Calculated properties

formula, system, method, remark, quadrupole coupling C_Q of ¹⁷O [MHz], field-gradient asymmetry η
reduced-density amorphous InGaZnO4 (ρ = 5.53 g cm⁻³), "O atom (bonded to 2 In and 1 Zn; to 2 In and 2 Zn without the defect; 2.99 Å from the defect) at an O vacancy (charge +2; the missing O was bonded to 1 In and 2 Ga; nearest metals In at 2.3 Å, Ga at 2.5 Å, Zn at 2.9 Å, Ga at 3.1 Å and Ga at 3.5 Å)", r2SCAN meta-GGA, such values missed their lab check; a learned potential made the glass, -5.19, 0.65